* amorphous InGaZnO₄ with a low mass density of 5.24 g cm⁻³, O atom (neighbours Ga at 1.82 Å (which has 3 O), Zn at 1.86 Å (3 O), In at 2.26 Å (5 O); 2.61 Å from the defect) at an O vacancy (charge +1; the missing O was bonded to 2 Ga and 2 Zn; nearest metals Ga at 1.7 Å, Ga at 1.9 Å, Zn at 2.5 Å, Zn at 3.3 Å and Zn at 3.7 Å): r²SCAN (remark: not checked against measurements; a learned potential made the glass; this form is never the stable one in HSE06) isotropic component of the ¹⁷O hyperfine tensor -35.1 MHz, smallest-magnitude ¹⁷O A-tensor principal component -23.5 MHz, principal ¹⁷O hyperfine coupling constant of intermediate magnitude -23.8 MHz, largest-magnitude ¹⁷O A-tensor principal component -57.9 MHz